Calculated properties

compound & space group & functional & remark & magnetization M [μB/atom] \\
\hline
CuFeGaRhO$_5$ & P3m1 & HSE06+D3 & the magnetic order is undecided & 0.0 \\